First-principles data

We ran optB88-vdW on GaAl4PSb4 (space group No. 160) (remark: doubtful: it includes the strain energy of another functional's geometry) and found that its energy of formation is -0.27 eV per atom.

We ran r2SCAN-L on NbAl (space group Cmcm) and found that its energy of formation is -0.31 eV per atom.

We ran GAM on CaNi3Al2 (space group P6/mmm) and found that its energy of formation is -0.21 eV per atom.

We ran MACE-MPA-0 (machine-learned potential) on LaCoIn5 (space group P4/mmm) and found that its energy of formation is -0.29 eV per atom.